Calculated properties

Task: estimate the PET-OMat-S (machine-learned potential) result for the Mn_Ni defect in Fe2Ir9Ni (P4/mmm, #123) (1 in 4).
Answer: energy of substitution -0.95 eV

Task: estimate the HSE06 result for P substituting for N (next to 2 Ga and 2 In) in InGa3N4 (Pmm2) (1 in 16).
Answer: energy of substitution 1.59 eV

Q: What does r2SCAN give for the Au_Pd defect in Mg4Pd2Sr (P42/mnm, #136) (1 in 8)?
A: The energy of substitution is -0.23 eV.

Q: What does r2SCAN give for the Ga_In defect in thortveitite-type indium pyrosilicate (1 in 8)?
A: The energy of substitution is 0.01 eV.